Relaxed structures from a DFT study of the reaction Si-O + CH3OH → Si-OCH3 + H-O of one molecule with one Si-O bond in organosilicate glass (SiCOH) with CH2 as a quarter of its bridges (modelled as Si32C16O48H32)

They can include metastable forms, forms that only their symmetry keeps from distorting, and reference structures, such as a clean host or a free molecule. Many lattices were held, and may come from another functional. Learned potentials proposed many of the starting structures, and made any amorphous part.

A cell of the film with the gas or its products, at a minimum along the reaction's path (17 C, 36 H, 49 O and 32 Si atoms), relaxed in r2SCAN+rVV10:
134
Lattice="11.8382 0.1619 0.2626 0.1612 11.999 0.07 0.2624 0.0721 12.0268" pbc="T T T"
O 0.459 7.823 0.267
O 8.23 3.965 0.421
H 1.266 8.313 0.514
H 1.229 5.912 0.59
O 4.895 1.337 0.748
H 9.72 10.032 0.738
H 1.403 0.826 0.833
H 11.295 6.262 0.933
O 8.447 6.513 0.893
C 0.413 6.572 0.922
O 2.457 9.691 0.901
H 7.533 11.424 0.968
H 4.171 3.783 1.313
Si 8.583 8.019 1.526
Si 5.984 9.6 1.485
Si 8.144 5.079 1.602
H 7.374 2.393 1.677
C 6.8 11.237 1.761
O 7.072 8.485 1.927
H 1.059 4.559 2.039
H 0.45 6.666 2.01
Si 5.705 0.787 2.065
O 6.672 5.019 2.275
C 4.14 3.982 2.392
H 2.561 7.292 2.437
O 4.669 9.448 2.42
Si 3.059 9.592 2.414
H 10.356 4.646 2.502
H 3.979 5.069 2.498
C 6.766 2.193 2.566
H 7.395 11.058 2.674
O 2.442 1.604 2.806
H 0.317 3.224 2.918
H 10.574 8.271 2.935
C 1.068 4.021 2.987
C 9.38 4.853 2.962
H 1.195 8.251 3.012
Si 5.886 3.776 3.052
C 9.542 7.952 3.136
C 2.28 8.111 3.115
O 2.622 10.967 3.139
Si 2.705 3.178 3.22
O 4.698 0.419 3.313
H 7.456 1.905 3.365
Si 3.101 0.346 3.619
H 9.139 3.97 3.57
H 9.114 8.716 3.801
Si 9.682 6.335 4.071
Si 0.677 5.061 4.452
O 11.239 6.216 4.568
O 3.103 3.181 4.809
O 1.956 5.982 4.832
Si 2.522 7.498 4.814
C 6.093 4.024 4.904
H 7.056 4.557 4.974
H 6.947 0.682 5.05
H 5.335 4.746 5.247
O 4.087 7.443 5.242
C 2.732 0.471 5.403
O 8.729 6.306 5.412
H 1.651 0.314 5.519
H 8.323 1.682 5.537
O 0.399 4.014 5.666
O 1.718 8.466 5.827
H 9.022 10.586 5.813
C 7.356 1.282 5.876
Si 3.207 2.12 6.042
H 3.386 11.654 6.004
O 6.539 7.54 6.124
Si 6.204 2.699 6.22
Si 5.007 7.881 6.487
O 4.725 2.113 6.591
Si 7.937 6.936 6.679
O 4.806 9.458 6.785
H 10.074 11.552 6.824
C 9.186 10.898 6.857
Si 1.058 3.839 7.126
O 2.194 2.69 7.177
Si 0.973 8.835 7.203
O 11.221 8.956 7.214
Si 7.807 12.069 7.32
O 8.771 8.126 7.367
O 6.786 3.371 7.589
O 1.738 5.243 7.582
O 1.388 10.357 7.604
O 6.382 11.336 7.593
Si 9.741 9.365 7.742
O 7.621 5.838 7.827
O 4.549 7.096 7.819
Si 5.111 10.47 8.02
O 1.398 7.757 8.341
O 3.782 11.353 8.281
O 11.699 3.598 8.397
O 8.08 0.806 8.647
Si 6.901 4.604 8.601
Si 2.244 11.085 8.787
Si 1.609 6.228 8.872
O 1.495 0.553 9.127
O 5.412 5.012 9.119
Si 4.571 6.384 9.265
H 3.899 2.222 9.408
O 9.854 9.542 9.362
O 5.415 9.665 9.377
H 11.118 6.246 9.642
O 3.025 6.145 9.699
O 7.75 4.174 9.898
Si 11.661 3.958 9.986
C 12.003 5.778 10.107
H 2.81 9.099 10.113
Si 7.675 0.623 10.198
C 2.174 9.981 10.244
O 7.631 8.639 10.317
O 6.074 0.661 10.383
O 5.311 7.293 10.385
H 1.144 9.614 10.353
Si 1.813 1.5 10.454
C 3.587 2.077 10.452
O 0.899 2.85 10.475
Si 6.032 8.734 10.533
O 10.214 3.587 10.561
Si 8.878 9.637 10.667
O 8.372 11.187 10.802
H 3.627 3.066 10.926
Si 8.68 3.419 10.975
O 8.326 1.833 11.059
H 12.027 6.149 11.126
Si 4.743 0.913 11.279
O 4.178 11.474 11.554
Si 2.665 10.894 11.743
H 0.365 0.142 11.906
C 1.435 0.392 11.913
O 5.773 9.338 11.995
H 10.619 8.655 12.051
C 9.672 9.172 12.269

A cell of the film with the gas or its products, at a minimum along the reaction's path (17 C, 36 H, 49 O and 32 Si atoms), relaxed in r2SCAN+rVV10:
134
Lattice="11.8382 0.1619 0.2626 0.1612 11.999 0.07 0.2624 0.0721 12.0268" pbc="T T T"
H 2.598 5.456 0.157
O 1.362 7.075 0.346
O 8.24 3.928 0.398
H 1.491 8.035 0.449
C 2.64 6.474 0.552
H 9.781 9.937 0.704
H 1.27 0.8 0.825
O 4.878 1.346 0.757
O 8.401 6.482 0.866
O 2.267 9.665 0.948
H 7.388 11.284 1.008
H 4.218 3.79 1.296
Si 8.495 7.982 1.509
Si 5.803 9.498 1.463
Si 8.154 5.041 1.577
H 2.894 6.425 1.619
H 7.393 2.309 1.656
C 6.622 11.136 1.781
O 6.964 8.43 1.854
H 1.148 4.826 2.024
Si 5.655 0.76 2.079
O 6.698 4.955 2.273
C 4.185 3.956 2.379
H 10.396 4.746 2.417
O 4.485 9.283 2.394
H 4.085 5.046 2.517
Si 2.89 9.59 2.456
C 6.792 2.118 2.552
H 1.587 7.588 2.603
H 0.332 3.387 2.655
H 7.189 10.916 2.703
O 2.383 1.669 2.783
C 1.089 4.146 2.883
C 9.42 4.854 2.91
H 10.477 8.267 2.907
Si 5.917 3.707 3.041
C 9.447 7.941 3.121
O 2.614 11.047 3.094
Si 2.692 3.243 3.172
H 7.481 1.822 3.348
C 1.885 8.35 3.33
O 4.647 0.503 3.354
H 9.263 3.936 3.492
Si 3.042 0.423 3.614
H 0.956 8.877 3.593
H 9.021 8.699 3.793
Si 9.657 6.327 4.045
Si 0.648 5.088 4.399
O 11.22 6.259 4.531
O 3.057 3.254 4.773
O 1.945 5.978 4.794
C 6.111 3.978 4.886
Si 2.422 7.517 4.865
H 6.935 0.645 5.041
H 7.091 4.48 4.958
O 4.033 7.496 5.113
H 5.37 4.732 5.199
C 2.615 0.565 5.39
O 8.717 6.259 5.396
H 1.525 0.453 5.47
H 8.285 1.668 5.56
O 0.346 4.031 5.606
H 8.98 10.59 5.802
C 7.318 1.25 5.875
Si 3.139 2.208 6.02
O 6.473 7.422 6.047
H 3.224 11.746 6.027
O 1.759 8.31 6.102
Si 6.166 2.666 6.206
Si 4.955 7.839 6.39
O 4.662 2.134 6.56
Si 7.88 6.877 6.64
O 4.833 9.413 6.728
C 9.127 10.872 6.857
H 10.018 11.524 6.857
Si 0.962 3.913 7.095
O 2.168 2.832 7.168
O 11.131 8.893 7.193
O 8.652 8.11 7.329
Si 0.854 8.77 7.336
Si 7.748 12.042 7.321
O 6.769 3.31 7.582
O 1.507 5.366 7.572
O 6.306 11.337 7.567
O 4.438 7.048 7.699
Si 9.652 9.322 7.718
O 1.244 10.312 7.68
O 7.589 5.786 7.802
Si 5.065 10.424 7.974
O 3.703 11.26 8.215
O 11.622 3.62 8.365
Si 6.847 4.561 8.573
O 1.144 7.766 8.579
O 8.001 0.745 8.67
Si 2.19 11.031 8.796
O 5.332 4.966 9.01
Si 1.469 6.214 8.964
O 1.472 0.51 9.115
Si 4.494 6.339 9.146
O 9.763 9.494 9.341
O 5.38 9.648 9.345
H 3.848 2.208 9.452
O 2.966 6.099 9.62
O 7.644 4.156 9.914
Si 11.577 3.896 9.973
H 11.073 6.256 10.093
Si 7.585 0.563 10.218
H 2.832 9.084 10.156
C 11.982 5.671 10.309
O 5.266 7.244 10.251
C 2.167 9.947 10.272
O 5.981 0.549 10.404
O 0.815 2.771 10.436
O 7.562 8.608 10.367
H 1.149 9.545 10.366
Si 1.75 1.449 10.45
C 3.523 2.027 10.487
O 10.114 3.467 10.463
Si 5.954 8.685 10.496
Si 8.824 9.597 10.67
O 8.329 11.147 10.838
H 3.55 3.002 10.993
Si 8.598 3.369 10.951
O 8.191 1.799 11.07
H 0.38 5.688 11.101
Si 4.678 0.867 11.324
O 4.097 11.45 11.694
Si 2.576 10.866 11.79
H 0.264 0.107 11.861
C 1.333 0.356 11.904
H 10.537 8.486 12.007
O 5.599 9.228 11.966
H 3.697 7.088 12.059
C 9.654 9.1 12.25

A cell of the film after the reaction (17 C, 36 H, 49 O and 32 Si atoms), relaxed in r2SCAN+rVV10:
134
Lattice="11.8382 0.1619 0.2626 0.1612 11.999 0.07 0.2624 0.0721 12.0268" pbc="T T T"
C 1.061 0.391 0.026
H 1.429 5.706 0.102
O 8.011 4.084 0.211
H 10.024 9.883 0.462
O 8.286 6.596 0.75
O 4.815 1.25 0.895
H 1.293 0.899 0.972
O 2.295 9.772 1.185
H 7.558 11.503 1.247
H 4.028 3.766 1.363
Si 8.002 5.152 1.444
Si 8.627 8.067 1.383
Si 6.027 9.681 1.642
H 7.262 2.469 1.657
O 7.217 8.624 1.991
C 6.796 11.314 2.018
Si 5.666 0.851 2.233
H 10.28 4.744 2.209
O 6.569 5.092 2.199
H 1.006 4.821 2.254
C 4.034 4.021 2.431
H 10.834 7.849 2.36
H 3.866 5.112 2.477
O 4.665 9.423 2.495
C 6.713 2.307 2.591
Si 3.049 9.621 2.623
C 9.322 4.908 2.727
H 2.58 7.305 2.74
C 9.822 7.896 2.793
H 0.215 3.373 2.881
O 2.372 1.658 2.99
Si 5.804 3.875 3.045
H 7.356 11.136 2.95
C 0.981 4.127 3.105
H 1.2 8.259 3.238
Si 2.61 3.259 3.328
H 9.139 4.004 3.324
H 7.451 2.081 3.368
C 2.285 8.143 3.394
H 9.8 8.793 3.426
O 2.723 10.997 3.416
O 4.685 0.578 3.526
Si 3.089 0.445 3.836
Si 9.641 6.381 3.842
Si 0.51 5.069 4.623
O 11.037 6.145 4.646
O 2.977 3.356 4.922
C 6.009 4.18 4.884
H 6.998 4.667 4.928
O 8.488 6.614 4.974
H 6.722 0.939 5.094
O 1.714 6.041 5.075
Si 2.428 7.488 5.107
H 5.298 4.965 5.181
C 2.675 0.659 5.608
O 3.957 7.23 5.585
H 1.595 0.478 5.699
H 8.148 1.81 5.667
H 8.663 10.77 5.696
O 0.208 4.069 5.875
C 7.144 1.468 5.96
Si 3.09 2.347 6.196
O 1.706 8.458 6.189
Si 6.075 2.944 6.285
H 3.328 11.897 6.286
O 6.399 7.065 6.449
Si 8.002 6.897 6.488
O 4.605 2.409 6.745
C 8.884 11.042 6.741
H 9.749 11.724 6.684
Si 4.925 7.595 6.82
O 11.017 9.205 6.918
O 4.875 9.199 7.017
O 8.604 8.25 7.108
Si 7.352 0.162 7.253
O 2.09 2.914 7.346
Si 0.647 8.915 7.312
Si 0.828 3.919 7.36
O 8.43 5.637 7.432
Si 9.533 9.505 7.521
O 6.664 3.695 7.611
O 6.084 11.411 7.551
O 1.07 10.387 7.847
O 1.324 5.357 7.962
Si 4.984 10.385 8.114
O 4.44 6.879 8.192
O 3.563 11.123 8.318
Si 7.522 4.748 8.453
O 0.579 7.821 8.52
O 11.501 3.509 8.6
O 7.807 0.801 8.69
Si 2.063 11.043 8.961
O 9.696 9.606 9.144
Si 0.859 6.356 9.16
O 1.463 0.571 9.271
O 6.593 5.775 9.265
O 5.383 9.78 9.541
H 3.92 2.144 9.554
O 8.418 3.981 9.551
Si 5.091 6.261 9.555
H 10.36 5.868 9.884
O 4.262 4.994 10.099
H 3.304 5.173 10.108
Si 11.515 3.807 10.208
O 2.106 6.503 10.223
Si 7.518 0.556 10.256
C 11.337 5.667 10.348
O 7.582 8.662 10.31
H 2.597 9.079 10.321
O 5.95 0.42 10.547
O 1.032 2.981 10.534
H 0.933 9.633 10.544
Si 8.857 9.649 10.538
C 1.974 9.973 10.458
Si 1.809 1.531 10.583
C 3.594 2.003 10.593
O 5.216 7.439 10.674
Si 6.014 8.844 10.677
O 8.404 11.191 10.817
O 10.325 3.056 11.003
Si 8.726 3.277 10.971
O 8.055 1.818 11.11
H 3.696 2.984 11.068
Si 4.655 0.792 11.442
H 11.263 6.004 11.389
C 1.997 6.71 11.636
H 10.546 8.385 11.743
O 4.015 11.402 11.727
H 1.284 7.507 11.871
H 2.983 7.008 11.999
C 9.762 9.098 12.046
Si 2.487 10.893 11.961
O 5.906 9.532 12.115
H 12.079 0.444 12.284

A cell of the film with the gas or its products, at a minimum along the reaction's path (17 C, 36 H, 49 O and 32 Si atoms), relaxed in r2SCAN+rVV10:
134
Lattice="12.08 0.0068 0.0927 0.0092 11.5785 -0.2185 0.0942 -0.2168 11.8765" pbc="T T T"
O 8.739 7.093 -0.033
O 8.493 0.585 0.106
O 2.343 2.025 0.332
H 10.254 3.931 0.288
H 1.197 9.53 0.334
C 6.587 5.355 0.395
Si 8.441 5.587 0.592
H 3.817 6.594 0.644
O 11.136 7.95 0.653
Si 1.462 3.247 0.935
Si 3.197 0.793 0.964
O 4.671 1.294 1.337
C 1.382 9.295 1.381
H 2.413 8.933 1.46
Si 11.335 1.431 1.599
O 7.088 2.172 1.622
Si 8.219 0.985 1.665
C 3.962 6.402 1.718
Si 0.195 7.935 1.743
O 0.256 2.669 1.84
O 1.024 6.512 1.76
H 6.857 10.592 1.824
O 2.34 4.176 1.894
Si 5.494 5.327 1.91
O 11.911 0.031 2.178
H 4.2 7.373 2.174
O 2.471 0.244 2.302
Si 5.61 2.225 2.309
O 5.12 3.771 2.261
Si 2.352 5.737 2.319
Si 1.199 10.851 2.333
C 9.729 1.76 2.391
H 9.55 2.842 2.389
C 9.048 5.746 2.364
H 9.604 6.692 2.36
C 7.597 11.122 2.446
H 9.789 4.976 2.613
H 8.417 10.412 2.621
O 6.306 5.955 3.196
H 9.828 1.467 3.446
H 10.603 8.86 3.398
C 11.502 8.235 3.509
Si 7.831 5.808 3.761
O 2.237 5.622 3.943
O 1.061 10.544 3.925
C 5.679 1.518 4.007
H 2.472 3.342 4.023
H 11.19 7.29 3.973
H 4.783 10.162 4.068
Si 6.743 0.006 4.271
H 4.651 1.322 4.338
O 7.984 4.365 4.545
O 2.027 8.18 4.5
Si 0.644 9.09 4.537
H 6.18 9.213 4.535
H 7.884 8.139 4.62
H 6.06 2.315 4.66
O 2.833 2.7 4.653
C 5.688 10.18 4.7
C 8.122 7.15 5.028
H 4.338 4.097 5.089
Si 2.148 6.687 5.135
H 9.209 7.167 5.218
O 7.949 0.3 5.383
C 3.634 3.418 5.588
O 0.826 6.451 6.05
O 3.452 6.526 6.049
H 0.54 1.881 6.149
Si 8.282 4.078 6.109
H 4.195 2.682 6.164
H 3.024 4.004 6.287
C 0.079 9.211 6.29
H 0.737 3.602 6.427
O 9.891 3.975 6.367
H 11.141 9.624 6.426
Si 5.045 10.212 6.425
O 7.618 2.658 6.525
Si 8.315 1.194 6.675
Si 7.41 6.85 6.73
O 4.017 8.981 6.71
H 0.741 9.911 6.819
O 4.231 0.025 6.913
O 9.918 1.417 6.853
C 0.372 2.675 6.888
O 5.819 7.093 6.879
O 7.62 5.248 6.99
Si 4.28 7.431 7.092
Si 0.19 7.544 7.095
Si 10.644 2.834 7.278
O 10.83 6.949 7.567
H 8.489 8.85 7.614
O 6.185 10.105 7.607
O 7.813 0.531 8.043
C 8.236 7.87 8.035
O 2.836 1.771 8.223
Si 3.814 0.51 8.418
Si 1.351 2.386 8.425
O 1.173 7.664 8.375
O 3.757 7.122 8.601
Si 9.703 7.054 8.732
Si 6.751 11.224 8.659
H 7.501 8.05 8.828
O 10.292 3.168 8.853
O 2.985 10.87 8.889
H 10.57 10.325 8.959
H 9.907 0.374 9.117
O 1.636 3.848 9.082
H 5.735 1.808 9.247
O 9.237 5.573 9.202
C 5.364 0.786 9.406
O 0.519 1.405 9.42
Si 2.375 7.403 9.415
C 10.334 11.2 9.579
Si 10.155 4.428 9.89
O 7.582 10.485 9.853
O 11.609 5.17 10.033
O 10.412 7.841 9.978
Si 1.064 4.793 10.249
O 1.987 6.13 10.35
O 2.581 8.718 10.339
Si 2.451 10.335 10.31
Si 11.866 0.347 10.494
H 5.151 0.688 10.476
O 0.895 10.749 10.516
Si 8.951 10.75 10.733
H 8.834 3.125 11.494
Si 9.974 7.972 11.536
O 3.356 10.977 11.502
O 1.037 3.957 11.617
C 9.484 4.009 11.554
H 6.363 5.963 11.618
H 6.491 4.214 11.709
O 9.333 9.461 11.67
O 11.445 1.126 11.853

A cell of the film with the gas or its products, at a minimum along the reaction's path (17 C, 36 H, 49 O and 32 Si atoms), relaxed in r2SCAN+rVV10:
134
Lattice="12.08 0.0068 0.0927 0.0092 11.5785 -0.2185 0.0942 -0.2168 11.8765" pbc="T T T"
O 0.925 4.228 -0.068
O 8.275 0.498 0.111
O 9.047 7.106 0.053
O 11.458 1.199 0.307
H 10.349 3.819 0.313
C 6.834 5.489 0.463
H 1.103 10.055 0.494
O 2.447 2.189 0.647
Si 8.692 5.617 0.68
O 11.377 8.147 0.692
H 4.37 7.146 0.835
Si 3.423 0.963 1.086
Si 1.833 3.611 1.102
O 4.907 1.557 1.3
H 2.519 9.337 1.264
O 2.962 4.698 1.44
C 1.489 9.67 1.439
Si 8.052 0.596 1.732
O 1.412 6.864 1.737
Si 0.447 8.195 1.774
Si 11.094 1.172 1.902
C 4.407 6.811 1.882
H 5.973 10.833 1.914
O 7.388 2.089 1.978
Si 5.803 5.533 2.003
H 9.82 10.685 1.954
Si 2.767 6.104 2.25
C 9.693 0.164 2.441
Si 5.831 2.367 2.426
O 10.664 2.647 2.415
O 5.487 3.953 2.378
C 9.334 5.724 2.444
H 10.063 6.543 2.428
H 7.44 9.986 2.416
C 6.96 10.972 2.377
O 2.94 0.333 2.508
O 0.357 0.597 2.533
H 11.431 3.255 2.478
O 0.935 3.519 2.457
H 4.708 7.665 2.498
Si 1.545 11.112 2.569
H 9.885 4.804 2.674
O 6.631 6.15 3.271
H 9.678 0.232 3.536
H 10.903 9.047 3.512
C 11.794 8.403 3.566
C 1.381 3.16 3.779
H 2.472 3.178 3.845
O 2.553 5.765 3.845
Si 8.133 5.904 3.845
H 1.001 2.167 4.017
H 11.471 7.446 3.999
C 5.553 1.604 4.097
O 1.454 10.645 4.125
H 4.486 1.394 4.247
H 4.66 10.096 4.193
Si 6.53 0.012 4.322
H 0.969 3.896 4.468
O 8.169 4.444 4.6
O 2.318 8.235 4.604
Si 0.959 9.172 4.643
H 6.13 9.233 4.6
H 8.088 8.209 4.75
C 5.572 10.155 4.81
H 5.849 2.324 4.871
Si 2.395 6.7 5.149
C 8.356 7.222 5.151
O 7.876 0.332 5.28
H 9.424 7.289 5.419
O 1.024 6.461 6.009
Si 8.401 4.103 6.155
O 3.623 6.433 6.157
H 0.671 1.813 6.415
C 0.312 9.218 6.371
O 7.698 2.68 6.5
O 10.005 3.968 6.455
H 11.368 9.618 6.468
Si 4.997 10.156 6.535
Si 8.341 1.187 6.585
H 0.807 3.555 6.645
O 9.955 1.396 6.799
Si 7.56 6.875 6.819
O 4.016 8.905 6.882
O 4.203 -0.016 7.005
O 5.965 7.145 6.985
H 0.935 9.892 6.975
C 0.439 2.63 7.112
O 7.735 5.263 7.052
Si 0.399 7.518 7.115
Si 4.402 7.368 7.23
Si 10.682 2.778 7.354
O 11.032 6.928 7.591
H 8.646 8.865 7.696
O 6.193 10.064 7.651
O 7.854 0.479 7.938
C 8.422 7.877 8.115
O 2.891 1.771 8.351
O 1.368 7.614 8.409
Si 3.888 0.519 8.513
Si 6.829 11.204 8.626
Si 1.437 2.412 8.662
O 3.9 7.061 8.756
Si 9.91 7.053 8.768
O 10.282 3.105 8.918
H 7.721 8.04 8.942
H 10.631 10.607 8.962
O 3.087 10.887 9.019
H 5.861 1.814 9.236
O 9.39 5.588 9.239
O 1.821 3.858 9.298
H 9.988 0.654 9.351
C 5.486 0.798 9.421
Si 2.505 7.41 9.536
C 10.396 11.384 9.704
O 0.624 1.526 9.756
O 7.701 10.433 9.762
Si 10.237 4.395 9.937
O 10.65 7.839 10.004
O 11.714 5.099 10.051
Si 1.149 4.817 10.406
O 2.692 8.755 10.449
Si 2.542 10.382 10.44
H 5.32 0.715 10.501
O 2.038 6.178 10.498
O 0.963 10.748 10.578
Si 11.942 0.393 10.726
Si 8.981 10.765 10.733
H 8.873 3.17 11.564
C 9.601 3.992 11.604
Si 10.207 8.027 11.556
O 9.458 9.473 11.622
O 3.416 11.159 11.599
H 6.662 6.111 11.684
H 6.684 4.356 11.788

A cell of the film after the reaction (17 C, 36 H, 49 O and 32 Si atoms), relaxed in r2SCAN+rVV10:
134
Lattice="12.08 0.0068 0.0927 0.0092 11.5785 -0.2185 0.0942 -0.2168 11.8765" pbc="T T T"
O 0.919 4.229 -0.064
O 9.034 7.102 0.05
O 8.274 0.499 0.11
O 11.467 1.189 0.307
H 10.343 3.813 0.315
C 6.83 5.479 0.468
H 1.069 10.074 0.495
O 2.451 2.195 0.647
Si 8.688 5.612 0.681
O 11.364 8.141 0.697
H 4.38 7.155 0.84
Si 3.421 0.964 1.084
Si 1.836 3.617 1.102
H 2.495 9.355 1.242
O 4.907 1.553 1.301
O 2.96 4.711 1.43
C 1.467 9.685 1.433
Si 8.051 0.604 1.73
O 1.414 6.879 1.732
Si 0.438 8.201 1.774
Si 11.097 1.183 1.9
C 4.411 6.816 1.886
H 5.977 10.833 1.914
O 7.384 2.095 1.976
Si 5.799 5.53 2.007
H 9.821 10.699 1.953
Si 2.767 6.114 2.246
C 9.693 0.178 2.441
Si 5.827 2.367 2.426
O 10.673 2.665 2.396
O 5.474 3.951 2.382
C 9.335 5.729 2.442
H 10.051 6.559 2.424
H 7.448 9.991 2.413
C 6.963 10.975 2.377
O 2.937 0.333 2.505
O 0.354 0.614 2.545
H 11.448 3.262 2.48
O 0.95 3.523 2.466
H 4.713 7.667 2.506
Si 1.538 11.121 2.57
H 9.9 4.818 2.673
O 6.631 6.142 3.275
H 9.679 0.247 3.536
H 10.9 9.047 3.518
C 11.792 8.405 3.569
C 1.424 3.155 3.776
H 2.516 3.17 3.819
O 2.549 5.774 3.84
Si 8.135 5.901 3.845
H 1.046 2.162 4.019
H 11.471 7.448 4.002
C 5.555 1.603 4.098
O 1.452 10.648 4.125
H 4.659 10.099 4.191
Si 6.532 0.011 4.322
H 4.488 1.393 4.252
H 1.031 3.889 4.478
O 8.177 4.44 4.6
O 2.318 8.24 4.606
Si 0.957 9.175 4.644
H 6.127 9.231 4.595
H 8.088 8.206 4.749
C 5.572 10.155 4.807
H 5.852 2.324 4.87
Si 2.393 6.704 5.147
C 8.356 7.22 5.15
O 7.876 0.331 5.282
H 9.425 7.287 5.418
O 1.023 6.465 6.009
Si 8.402 4.101 6.156
O 3.622 6.434 6.153
H 0.665 1.8 6.423
C 0.309 9.22 6.372
O 7.698 2.678 6.5
O 10.004 3.968 6.463
H 11.364 9.618 6.468
Si 4.999 10.155 6.532
Si 8.341 1.186 6.588
H 0.809 3.544 6.637
O 9.955 1.394 6.8
Si 7.559 6.874 6.817
O 4.016 8.905 6.88
O 4.205 -0.016 7.004
O 7.732 5.261 7.049
O 5.964 7.144 6.983
H 0.93 9.896 6.977
C 0.438 2.625 7.113
Si 0.398 7.521 7.116
Si 4.401 7.367 7.228
Si 10.682 2.775 7.357
O 11.031 6.929 7.594
O 6.196 10.063 7.648
H 8.647 8.862 7.696
O 7.854 0.479 7.941
C 8.421 7.874 8.115
O 2.89 1.765 8.354
O 1.368 7.618 8.41
Si 3.889 0.514 8.513
Si 6.829 11.202 8.626
Si 1.437 2.407 8.664
Si 9.908 7.049 8.769
O 3.899 7.058 8.753
O 10.281 3.098 8.922
H 7.72 8.039 8.942
H 10.625 10.603 8.961
O 3.093 10.878 9.018
H 5.859 1.809 9.25
O 9.389 5.583 9.237
O 1.82 3.852 9.303
H 9.984 0.651 9.356
C 5.484 0.791 9.425
Si 2.504 7.408 9.535
C 10.392 11.379 9.706
O 0.621 1.52 9.754
O 7.698 10.43 9.763
Si 10.235 4.391 9.938
O 11.711 5.095 10.049
O 10.644 7.835 10.007
Si 1.146 4.814 10.408
Si 2.542 10.377 10.438
H 5.316 0.699 10.504
O 2.035 6.175 10.495
O 2.696 8.75 10.453
O 0.962 10.739 10.565
Si 11.942 0.386 10.723
Si 8.977 10.762 10.735
H 8.868 3.167 11.561
C 9.597 3.988 11.605
Si 10.196 8.023 11.558
O 9.449 9.47 11.626
O 3.409 11.16 11.597
H 6.655 6.097 11.683
H 6.681 4.343 11.798

A cell of the film with the gas or its products, at a minimum along the reaction's path (17 C, 36 H, 49 O and 32 Si atoms), relaxed in r2SCAN+rVV10:
134
Lattice="11.8382 0.1619 0.2626 0.1612 11.999 0.07 0.2624 0.0721 12.0268" pbc="T T T"
O 8.18 4.014 0.4
O 4.866 1.381 0.737
H 9.905 9.987 0.684
H 1.449 0.942 0.783
O 8.43 6.561 0.868
O 2.424 9.835 0.925
H 7.506 11.473 0.962
H 4.192 3.806 1.306
Si 8.598 8.063 1.496
Si 5.961 9.644 1.46
Si 8.138 5.128 1.584
H 7.356 2.426 1.653
C 6.765 11.285 1.748
O 7.094 8.562 1.875
H 1.18 4.803 2.05
Si 5.677 0.836 2.055
O 6.683 5.064 2.291
C 4.155 4.005 2.384
H 10.382 4.774 2.4
H 2.553 7.319 2.392
O 4.65 9.476 2.399
Si 3.035 9.628 2.404
H 11.572 10.948 2.411
H 3.986 5.092 2.486
C 6.759 2.228 2.551
H 0.32 3.414 2.731
H 7.352 11.096 2.664
O 2.398 1.645 2.829
C 1.107 4.151 2.93
C 9.416 4.918 2.905
H 10.594 8.317 2.907
H 1.162 8.236 2.963
Si 5.896 3.812 3.053
C 9.557 8.006 3.098
C 2.251 8.128 3.073
H 11.568 0.495 3.21
Si 2.699 3.23 3.203
O 2.623 10.969 3.24
O 4.668 0.476 3.305
H 7.458 1.926 3.338
C 11.294 11.486 3.33
H 10.204 11.575 3.369
H 9.241 4.011 3.501
Si 3.08 0.396 3.648
H 9.146 8.775 3.767
Si 9.703 6.392 4.029
H 0.828 10.558 4.213
Si 0.688 5.131 4.433
O 11.261 6.289 4.522
O 11.698 10.782 4.498
O 3.077 3.253 4.798
O 1.969 6.032 4.848
Si 2.527 7.547 4.785
C 6.105 4.053 4.903
H 6.947 0.706 5.032
H 7.079 4.567 4.969
H 5.361 4.792 5.244
O 4.101 7.501 5.191
C 2.7 0.556 5.428
O 8.755 6.348 5.369
H 1.615 0.407 5.534
H 8.304 1.726 5.53
O 0.383 4.096 5.654
O 1.752 8.526 5.816
H 8.988 10.578 5.774
C 7.343 1.306 5.863
Si 3.175 2.211 6.049
H 3.343 11.747 6.05
O 6.566 7.589 6.058
Si 6.196 2.726 6.216
Si 5.034 7.919 6.435
O 4.697 2.192 6.597
Si 7.954 6.975 6.631
H 10.076 11.552 6.712
O 4.827 9.49 6.755
C 9.182 10.912 6.806
Si 1.027 3.951 7.126
O 2.16 2.796 7.179
Si 0.981 8.885 7.183
O 11.235 8.958 7.2
Si 7.821 12.087 7.298
O 8.777 8.152 7.351
O 6.812 3.375 7.582
O 1.711 5.347 7.59
O 1.38 10.41 7.588
O 6.388 11.372 7.586
Si 9.755 9.396 7.699
O 7.628 5.86 7.757
O 4.609 7.112 7.764
Si 5.121 10.495 7.997
O 3.788 11.369 8.258
O 11.663 3.776 8.419
O 1.417 7.834 8.351
O 8.111 0.807 8.629
Si 6.942 4.63 8.563
Si 2.247 11.129 8.767
Si 1.654 6.316 8.894
O 1.526 0.613 9.086
O 5.456 5.033 9.095
Si 4.639 6.42 9.221
H 3.977 2.221 9.333
O 9.875 9.594 9.322
O 5.425 9.69 9.353
O 3.094 6.215 9.667
O 7.834 4.233 9.843
Si 11.709 4.074 10.023
C 0.309 5.706 10.021
H 11.232 6.443 10.075
H 2.791 9.158 10.127
Si 7.741 0.665 10.193
C 2.16 10.046 10.243
O 5.397 7.316 10.337
O 7.662 8.729 10.329
O 6.145 0.687 10.419
Si 1.871 1.572 10.396
C 3.655 2.119 10.379
O 0.973 2.928 10.412
H 1.125 9.696 10.351
Si 6.058 8.78 10.514
O 10.278 3.712 10.645
Si 8.935 9.695 10.647
H 3.716 3.123 10.819
O 8.472 11.252 10.832
O 8.404 1.898 11.008
Si 8.724 3.49 10.96
H 0.57 5.892 11.071
Si 4.776 0.953 11.252
O 4.191 11.521 11.496
Si 2.668 10.974 11.729
H 0.396 0.278 11.864
C 1.472 0.5 11.87
H 10.631 8.543 11.963
O 5.748 9.368 11.973
C 9.757 9.163 12.224
